Calculated properties

* the gas-phase dissociative electron attachment e⁻ + GaMe2(SiMe3) → GaMe(SiMe3) + CH3⁻: ωB97M-V//ωB97X-D3(BJ) (remark: not checked against measurements) thermochemical threshold energy at 0 K 3.07 eV
* Cl-loss channel forming RhCl⁻ in DEA to gaseous RhCl₂: r2SCAN-D4//ωB97X-D3(BJ) (remark: not checked against measurements) thermochemical threshold energy at 0 K 1.83 eV
* the gas-phase dissociative ionization e⁻ + IrO2(OH)2 → IrO2(OH)⁺ + OH + 2 e⁻: r2SCAN-D4//ωB97X-D3(BJ) (remark: not checked against measurements) thermochemical threshold energy at 0 K 11.94 eV
* electron-induced ion-pair dissociation of gaseous AsH(SiH₃) into SiH₃⁺ and AsH⁻: CCSD(T)//ωB97X-D3(BJ) (remark: not checked against measurements) thermochemical threshold energy at 0 K 9.58 eV
* gas-phase ion-pair formation e⁻ + c-C3F6O → C3F5O⁺ (SMILES FC(F)(F)[C]1OC1(F)F) (rearranged) + F⁻ + e⁻, parent molecule: hexafluoropropylene oxide: r2SCAN-D4//ωB97X-D3(BJ) (remark: not checked against measurements) thermochemical threshold energy at 0 K 10.14 eV
* gas-phase dissociative ionization e⁻ + Mo(CO)(CNMe) → Mo(CNMe)⁺ + CO + 2 e⁻, CNMe: methyl isocyanide: PBE0-D3(BJ)//ωB97X-D3(BJ) (remark: not checked against measurements; a ground state's spin is unsure) thermochemical threshold energy at 0 K 7.07 eV
* gas-phase ion-pair formation e⁻ + MoCpH → MoCp⁺ + H⁻ + e⁻: CCSD(T)//ωB97X-D3(BJ) (remark: not checked against measurements; some of this molecule's thresholds have a large triples correction; a ground state's spin is unsure) thermochemical threshold energy at 0 K 8.25 eV
* gas-phase dissociative electron attachment e⁻ + Hf(NMe2)3 → Hf(NMe2)2 + NMe2⁻: r2SCAN-D4//ωB97X-D3(BJ) (remark: not checked against measurements) thermochemical threshold energy at 0 K 3.52 eV
* gas-phase dissociative ionization e⁻ + AlH(NHMe) → AlH + NHMe⁺ (rearranged) + 2 e⁻: ωB97M-V//ωB97X-D3(BJ) (remark: not checked against measurements) thermochemical threshold energy at 0 K 8.53 eV
* dipolar dissociation (DD) channel e⁻ + SiHFClBr → Br⁻ + [SiHFCl]⁺ + e⁻ (gas phase): ωB97M-V//ωB97X-D3(BJ) (remark: not checked against measurements) thermochemical threshold energy at 0 K 8.78 eV
* gas-phase dissociative ionization e⁻ + HfCp2(NH2) → HfCp(NH2)⁺ + Cp + 2 e⁻: PBE0-D3(BJ)//ωB97X-D3(BJ) (remark: not checked against measurements) thermochemical threshold energy at 0 K 10.50 eV
* gas-phase EI fragmentation pathway SnF₂(OH) + e⁻ → SnF(OH) + F⁺ + 2e⁻: r2SCAN-D4//ωB97X-D3(BJ) (remark: not checked against measurements) thermochemical threshold energy at 0 K 20.42 eV
* the gas-phase ion-pair formation e⁻ + BiOCl → BiO⁺ + Cl⁻ + e⁻: CCSD(T)//ωB97X-D3(BJ) (remark: not checked against measurements) thermochemical threshold energy at 0 K 7.34 eV
* reaction SiFClBrI(g) + e⁻ → SiClBrI(g) + F⁻(g): CCSD(T)//ωB97X-D3(BJ) (remark: not checked against measurements) thermochemical threshold energy at 0 K 3.09 eV
* gas-phase dissociative electron attachment e⁻ + ScMe2(OH) → ScMe2 + OH⁻: PBE0-D3(BJ)//ωB97X-D3(BJ) (remark: not checked against measurements) thermochemical threshold energy at 0 K 3.75 eV
* the gas-phase dissociative electron attachment e⁻ + OCH2CF3 → CF3CHO⁻ + H, parent molecule: 2,2,2-trifluoroethoxyl radical: r2SCAN-D4//ωB97X-D3(BJ) (remark: not checked against measurements) thermochemical threshold energy at 0 K 0.51 eV